cubic SiC (3C, F-43m) doped with 7.6×10²⁰ cm⁻³ O (1.56% of the Si sites), ordered neutral dopants, lattice constants fixed at pristine r2SCAN values, dopant site symmetry mm2, SOC neglected
functional: r²SCAN
remark: not checked against measurements
calculated average energy of the next-to-lowest majority-spin dopant-induced band in the gap, from the valence band edge: 0.49 eV
calculated E_min − E_VBM of the second-lowest majority-spin impurity band in the gap: 0.42 eV
calculated E_top − E_VBM of the second-lowest majority-spin impurity band in the gap: 0.63 eV
occupation fraction of the 2nd-lowest majority-spin gap-state band: 100 %
on-site O contribution to the second-lowest majority-channel impurity band in the forbidden gap: 22 %
proportion of the second-lowest in-gap impurity band localised on the neighbours of O (majority spin): 43 %

hexagonal 2H-WSe₂ (P63/mmc) with W sites 4.17% occupied by Mn (6.7×10²⁰ dopants/cm³), bulk, neutral dopants in a periodic supercell, pristine r2SCAN+rVV10 lattice constants, C2v site symmetry, SOC neglected
functional: LAK on r²SCAN+rVV10 geometries
remark: not checked against measurements; another form is close in energy, and other methods may prefer it; the valence band edge is ill-defined
calculated average energy of the next-to-lowest majority-spin dopant-induced band in the gap, from the valence band edge: 0.82 eV
calculated E_min − E_VBM of the second-lowest majority-spin impurity band in the gap: 0.68 eV
calculated E_top − E_VBM of the second-lowest majority-spin impurity band in the gap: 0.99 eV
occupation fraction of the 2nd-lowest majority-spin gap-state band: 0.0 %
on-site Mn contribution to the second-lowest majority-channel impurity band in the forbidden gap: 27 %
proportion of the second-lowest in-gap impurity band localised on the neighbours of Mn (majority spin): 28 %

InGaZnO4 (R3m) with Te on 11.1% of the Ga sites (1.4×10²¹ cm⁻³), crystal with Ga and Zn in separate layers, periodic array of neutral dopants, at the undoped r2SCAN lattice, site symmetry m, no spin-orbit coupling
functional: TASK on r²SCAN geometries
remark: not checked against measurements; another form is close in energy, and other methods may prefer it
calculated average energy of the next-to-lowest majority-spin dopant-induced band in the gap, from the valence band edge: 1.72 eV
calculated E_min − E_VBM of the second-lowest majority-spin impurity band in the gap: 1.67 eV
calculated E_top − E_VBM of the second-lowest majority-spin impurity band in the gap: 1.76 eV
occupation fraction of the 2nd-lowest majority-spin gap-state band: 100 %
on-site Te contribution to the second-lowest majority-channel impurity band in the forbidden gap: 51 %
proportion of the second-lowest in-gap impurity band localised on the neighbours of Te (majority spin): 32 %

hexagonal 2H-WS₂ (P63/mmc) with W sites 4.17% occupied by Mn (7.7×10²⁰ dopants/cm³), bulk, neutral dopants in a periodic supercell, pristine r2SCAN+rVV10 lattice constants, C2v site symmetry, SOC neglected
functional: r²SCAN on r²SCAN+rVV10 geometries
remark: not checked against measurements; another form is close in energy, and other methods may prefer it; the valence band edge is ill-defined
calculated average energy of the next-to-lowest majority-spin dopant-induced band in the gap, from the valence band edge: 0.74 eV
calculated E_min − E_VBM of the second-lowest majority-spin impurity band in the gap: 0.47 eV
calculated E_top − E_VBM of the second-lowest majority-spin impurity band in the gap: 1.04 eV
occupation fraction of the 2nd-lowest majority-spin gap-state band: 0.0 %
on-site Mn contribution to the second-lowest majority-channel impurity band in the forbidden gap: 37 %
proportion of the second-lowest in-gap impurity band localised on the neighbours of Mn (majority spin): 25 %